{"compound": "Si(100)-(2×1), with one H on each dimer atom", "system": "etch step (*Si)2(*SiH)SiH + CF2(g) → (*Si)(*SiH)SiH-CF2-*Si (CF2 inserting into the Si-Si back bond), 1.18 nm² cell", "method": "HSE06-D3(BJ)//r²SCAN+rVV10", "remark": "not checked against measurements", "adsorption energy before reaction (negative if bound) [eV]": -0.18, "reaction energy (from the separated reactants to the product) [eV]": -1.68}